Computed values

crystal & case & method & remark & result \\
\hline
Sb-doped orthorhombic Pbcn Hf0.5Zr0.5O2 with 12.5% of cation sites doped and charge-compensating O vacancies on 3.12% of O sites & no applied stress, one SQS realization with cell contents Hf14Zr14Sb4O62 & DFT (PBEsol) & not checked against measurements & computed bandgap (counting any defect levels) 2.35 eV \\
monoclinic HfO2 of space group P21/c doped with Gd (12.5% of cation sites) and Ge (6.25% of cation sites), compensated by vacancies on 3.12% of O sites & no applied stress, one SQS realization with cell contents Hf26Gd4Ge2O62 & HSE06 hybrid DFT & not checked against measurements; a more distorted form of the stress-free monoclinic phase is lower; 4f levels left out & computed bandgap (counting any defect levels) 5.26 eV \\
wurtzite AlN alloyed with Ca and Si at 8.33% and 8.33% of the cation sites, respectively & no applied stress, one SQS realization with cell contents Al40Ca4Si4N48 & HSE06 on r²SCAN+rVV10 geometries & this method missed its lab check & computed bandgap (counting any defect levels) 4.39 eV \\
gallium-doped HfO2 in the polar Pca2_1 phase, Ga on 18.8% of cation sites with compensating V_O on 4.69% of O sites & stress-free, one Hf26Ga6O61 SQS, most favourable unconstrained ferroelectric reversal path identified in a cell of 32 f.u. & HSE06 on r²SCAN+rVV10 geometries & - & computed bandgap (at the transition state) 5.09 eV \\